- Pt2FeGa in No. 123: r2SCAN number of 5d electrons per platinum atom in filled states 9.0, occupied Pt 5d band center relative to the Fermi level -3.95 eV, number of 3d electrons per iron atom in filled states 6.5, occupied Fe 3d band center relative to the Fermi level -3.34 eV, number of 4s electrons per gallium atom in filled states 1.3, occupied Ga 4s band center relative to the Fermi level -7.43 eV
- BaLa(BO3)2 in No. 15: r2SCAN number of 5p electrons per barium atom in filled states 5.9, occupied Ba 5p band center relative to the Fermi level -10.29 eV, number of 5d electrons per lanthanum atom in filled states 1.1, occupied La 5d band center relative to the Fermi level -3.01 eV, number of 4f electrons per lanthanum atom in filled states 0.2, occupied La 4f band center relative to the Fermi level -1.92 eV
- Zr2NbGa in No. 123: r2SCAN number of 4d electrons per zirconium atom in filled states 3.1, occupied Zr 4d band center relative to the Fermi level -1.66 eV, number of 4d electrons per niobium atom in filled states 4.3, occupied Nb 4d band center relative to the Fermi level -1.46 eV, number of 4s electrons per gallium atom in filled states 1.1, occupied Ga 4s band center relative to the Fermi level -6.81 eV
- TaW2Mo in No. 47: r2SCAN number of 5d electrons per tantalum atom in filled states 4.0, occupied Ta 5d band center relative to the Fermi level -2.48 eV, number of 5d electrons per tungsten atom in filled states 4.9, occupied W 5d band center relative to the Fermi level -2.63 eV, number of 4d electrons per molybdenum atom in filled states 5.3, occupied Mo 4d band center relative to the Fermi level -2.50 eV
- Ni5InSb in No. 123: r2SCAN number of 5s electrons per antimony atom in filled states 1.6, occupied Sb 5s band center relative to the Fermi level -10.46 eV, number of 5p electrons per antimony atom in filled states 3.7, occupied Sb 5p band center relative to the Fermi level -4.23 eV
- BaPbP2O7 in No. 62: r2SCAN number of 3p electrons per phosphorus atom in filled states 1.1, occupied P 3p band center relative to the valence band maximum -4.89 eV, number of 2p electrons per oxygen atom in filled states 5.1, occupied O 2p band center relative to the valence band maximum -2.40 eV
- NpGe2F8 in No. 12: r²SCAN+rVV10 number of 4p electrons per germanium atom in filled states 1.0, occupied Ge 4p band center relative to the valence band maximum -3.68 eV, number of 2p electrons per fluorine atom in filled states 5.5, occupied F 2p band center relative to the valence band maximum -4.24 eV
- Ag4TeS4 in No. 87: r2SCAN number of 4d electrons per silver atom in filled states 9.7, occupied Ag 4d band center relative to the Fermi level -3.57 eV, number of 5s electrons per tellurium atom in filled states 1.9, occupied Te 5s band center relative to the Fermi level -10.99 eV, number of 5p electrons per tellurium atom in filled states 3.4, number of 3p electrons per sulfur atom in filled states 4.8
- BaIrGe2 in No. 63: r2SCAN number of 5p electrons per barium atom in filled states 6.0, occupied Ba 5p band center relative to the Fermi level -13.12 eV, number of 5d electrons per iridium atom in filled states 8.2, occupied Ir 5d band center relative to the Fermi level -2.60 eV, number of 4s electrons per germanium atom in filled states 1.6, occupied Ge 4s band center relative to the Fermi level -8.53 eV
- Cs6K3AlSb4 in P63/mmc: r²SCAN+rVV10 number of 5p electrons per cesium atom in filled states 6.0, occupied Cs 5p band center relative to the valence band maximum -9.86 eV, number of 3p electrons per potassium atom in filled states 6.0, occupied K 3p band center relative to the valence band maximum -14.78 eV, number of 3p electrons per aluminum atom in filled states 2.1, number of 5s electrons per antimony atom in filled states 1.7
- RbK4CuO2Se in No. 123: r²SCAN+rVV10 number of 4p electrons per rubidium atom in filled states 5.9, occupied Rb 4p band center relative to the valence band maximum -11.58 eV, number of 3p electrons per potassium atom in filled states 5.9, occupied K 3p band center relative to the valence band maximum -14.18 eV, number of 3d electrons per copper atom in filled states 9.5, occupied Cu 3d band center relative to the valence band maximum -1.82 eV
- RbBa2CrBr8 in P2/m: r²SCAN+U+rVV10 number of 4p electrons per bromine atom in filled states 5.6, occupied Br 4p band center relative to the valence band maximum -1.54 eV
- Hf4Co2Ga5 in No. 10: r2SCAN number of 4p electrons per gallium atom in filled states 2.2, occupied Ga 4p band center relative to the Fermi level -3.19 eV
- CaIrSi3 in I4mm: r2SCAN number of 5d electrons per iridium atom in filled states 8.2, occupied Ir 5d band center relative to the Fermi level -3.62 eV, number of 3p electrons per silicon atom in filled states 2.9, occupied Si 3p band center relative to the Fermi level -3.95 eV
- Li4BiMnO6 in No. 5: r²SCAN+U number of 6s electrons per bismuth atom in filled states 1.0, occupied Bi 6s band center relative to the valence band maximum -10.01 eV, number of 6p electrons per bismuth atom in filled states 1.1, occupied Bi 6p band center relative to the valence band maximum -5.49 eV, number of 3d electrons per manganese atom in filled states 4.9, occupied Mn 3d band center relative to the valence band maximum -4.02 eV
- Ba4SnSb in No. 141: r2SCAN number of 5s electrons per antimony atom in filled states 1.8, occupied Sb 5s band center relative to the Fermi level -9.03 eV, number of 5p electrons per antimony atom in filled states 4.9, occupied Sb 5p band center relative to the Fermi level -2.31 eV
- Ca3Ge2P4 in No. 14: r2SCAN number of 4s electrons per germanium atom in filled states 1.3, occupied Ge 4s band center relative to the valence band maximum -9.54 eV, number of 4p electrons per germanium atom in filled states 2.5, number of 3p electrons per phosphorus atom in filled states 4.4, occupied P 3p band center relative to the valence band maximum -2.13 eV
- SmAgAs2 in No. 62: r2SCAN number of 5d electrons per samarium atom in filled states 2.1, number of 4d electrons per silver atom in filled states 9.8, occupied Ag 4d band center relative to the Fermi level -4.75 eV, number of 4s electrons per arsenic atom in filled states 1.6, occupied As 4s band center relative to the Fermi level -10.80 eV, number of 4p electrons per arsenic atom in filled states 3.7
- ScCo6Ge6 in P-62m: r2SCAN number of 3d electrons per scandium atom in filled states 2.0, occupied Sc 3d band center relative to the Fermi level -2.98 eV, number of 3d electrons per cobalt atom in filled states 8.0, occupied Co 3d band center relative to the Fermi level -1.93 eV, number of 4s electrons per germanium atom in filled states 1.4, occupied Ge 4s band center relative to the Fermi level -9.39 eV
- CaW2O(PO4)2 in No. 62: r²SCAN+U number of 5d electrons per tungsten atom in filled states 3.9, occupied W 5d band center relative to the valence band maximum -2.94 eV, number of 3p electrons per phosphorus atom in filled states 1.0, occupied P 3p band center relative to the valence band maximum -7.74 eV, number of 2p electrons per oxygen atom in filled states 5.1, occupied O 2p band center relative to the valence band maximum -5.39 eV
- NiInZrSe3 in No. 11: r2SCAN number of 3d electrons per nickel atom in filled states 8.8, occupied Ni 3d band center relative to the Fermi level -1.73 eV, number of 5s electrons per indium atom in filled states 1.8, occupied In 5s band center relative to the Fermi level -3.60 eV, number of 5p electrons per indium atom in filled states 1.0, number of 4d electrons per zirconium atom in filled states 2.8
- FeRhPtCu in No. 216: r2SCAN number of 3d electrons per iron atom in filled states 6.4, occupied Fe 3d band center relative to the Fermi level -3.61 eV, number of 4d electrons per rhodium atom in filled states 8.5, occupied Rh 4d band center relative to the Fermi level -2.42 eV, number of 5d electrons per platinum atom in filled states 9.1, occupied Pt 5d band center relative to the Fermi level -3.54 eV
- FeNp2N3 in Immm: r2SCAN number of 2p electrons per nitrogen atom in filled states 3.9, occupied N 2p band center relative to the Fermi level -4.10 eV
- GaRhMoO6 in No. 102: r2SCAN number of 4s electrons per gallium atom in filled states 0.5, occupied Ga 4s band center relative to the valence band maximum -7.20 eV, number of 4p electrons per gallium atom in filled states 0.7, occupied Ga 4p band center relative to the valence band maximum -5.56 eV, number of 4d electrons per rhodium atom in filled states 7.2, occupied Rh 4d band center relative to the valence band maximum -2.52 eV
- Cs4K2BiAs in P-6m2: r²SCAN+rVV10 number of 5p electrons per cesium atom in filled states 6.0, occupied Cs 5p band center relative to the valence band maximum -9.93 eV, number of 3p electrons per potassium atom in filled states 6.0, occupied K 3p band center relative to the valence band maximum -14.99 eV, number of 6s electrons per bismuth atom in filled states 1.8, occupied Bi 6s band center relative to the valence band maximum -8.93 eV
- La6GeP2Te3 in No. 12: r²SCAN+rVV10 number of 5d electrons per lanthanum atom in filled states 2.0, number of 4f electrons per lanthanum atom in filled states 0.2, occupied La 4f band center relative to the Fermi level -2.12 eV, number of 4s electrons per germanium atom in filled states 1.3, occupied Ge 4s band center relative to the Fermi level -7.61 eV, number of 4p electrons per germanium atom in filled states 3.0
- FeCm4OS6 in P63mc: r2SCAN number of 3d electrons per iron atom in filled states 6.4, occupied Fe 3d band center relative to the valence band maximum -3.11 eV, per-atom curium 6d orbital population (occupied states) 1.4, mean energy of filled Cm 6d states referenced to the top of the valence band -3.36 eV, per-atom curium 5f orbital population (occupied states) 7.1, mean energy of filled Cm 5f states referenced to the top of the valence band -2.89 eV
- K4ScNp3O12 in No. 12: r²SCAN+U number of 3p electrons per potassium atom in filled states 6.0, occupied K 3p band center relative to the valence band maximum -12.55 eV, number of 3d electrons per scandium atom in filled states 1.1, occupied Sc 3d band center relative to the valence band maximum -3.10 eV, number of 6d electrons per neptunium atom in filled states 1.6, occupied Np 6d band center relative to the valence band maximum -3.94 eV
- C14H10CdN6S2 in No. 2: r²SCAN+rVV10 number of 4d electrons per cadmium atom in filled states 10, occupied Cd 4d band center relative to the valence band maximum -7.04 eV, number of 2p electrons per carbon atom in filled states 2.7, occupied C 2p band center relative to the valence band maximum -5.18 eV, number of 2p electrons per nitrogen atom in filled states 3.5, occupied N 2p band center relative to the valence band maximum -3.83 eV
- Y4Si7 in No. 12: r2SCAN number of 4d electrons per yttrium atom in filled states 2.3, occupied Y 4d band center relative to the Fermi level -2.90 eV, number of 3p electrons per silicon atom in filled states 2.9, occupied Si 3p band center relative to the Fermi level -4.23 eV
- YScNiRu in F-43m: r2SCAN number of 4d electrons per ruthenium atom in filled states 7.6, occupied Ru 4d band center relative to the Fermi level -1.93 eV
- Ca3LaV4O12 in Pm: r²SCAN+U number of 2p electrons per oxygen atom in filled states 5.0, occupied O 2p band center relative to the Fermi level -4.48 eV